Calculations on Sr2CaNBi (P4/mmm, no. 123) with r2SCAN yield a formation enthalpy of -1.12 eV atom⁻¹.